Simulation summary

| formula | symmetry | method | result |
|---|---|---|---|
| LaMg6In2 | P4/mmm | r2SCAN | shear modulus 26.9 GPa; E 67.4 GPa; ν 0.25; theoretical density 3.80 g/cm^3; B 45.4 GPa; universal anisotropy factor AU 0.92 |
| In₂Zn₃La₂ | #12 | r2SCAN | interband contribution to ε2 at 0.5 eV 58; interband contribution to ε2 at 0.75 eV 37; interband contribution to ε2 at 1 eV 29; interband contribution to ε2 at 1.25 eV 30; interband contribution to ε2 at 1.5 eV 25; interband contribution to ε2 at 2 eV 24 |
| Ga₂AuCa₅ | #140 | r2SCAN | formation energy from the elements -0.50 eV/atom |
| Cd₂CaK₃F₉ | #164 | r2SCAN | calculated minimum direct band gap 4.90 eV |
| NbRb₂I₂Cl₄ | #69 | r2SCAN+rVV10 shifted to the HSE06 gap | index of refraction along a at a wavelength of 589 nm 2.05; nb(589 nm) 1.92; refractive index nc at 589 nm 2.12 |
| Pd2AgBi2 | Immm | r2SCAN | formation energy from the elements -0.12 eV/atom |
| C11H8O3 | C2/c | r2SCAN + SOC | SOC-induced valence-band spin splitting 0.00 meV; valence-band spin-splitting constant 0.00 eV Å; conduction-band spin splitting 0.00 meV; k-linear conduction-band spin-splitting coefficient 0.00 eV Å |
| Ta₂CSe₂ | #166 | r2SCAN+rVV10 | shear modulus 41.1 GPa; E 103 GPa; ν 0.25; theoretical density 10.2 g/cm^3; B 51.0 GPa; universal anisotropy factor AU 9.3 |